* sapphire (Al₂O₃), O-site F next to Al-site Zn, charge -1, spin 1/2, about C1 symmetry, nucleus: F with 2 Al at 1.75 to 2.10 Å and 1 Zn at 2.06 Å, part of the defect, 2.06 Å from the atom with the most spin: HSE06 (remark: this charge is never the stable one; in a test radical the isotropic part was over 25% off the all-electron value) isotropic ¹⁹F hyperfine coupling constant 1920 MHz, anisotropic ¹⁹F hyperfine constant b (A∥ = a + 2b) 155 MHz